First-principles data

C15 HfZn₂ (space group Fd-3m) was studied in DFT-PBE, where its Hf spin magnetic moment m_s equals 0.43 μ_B.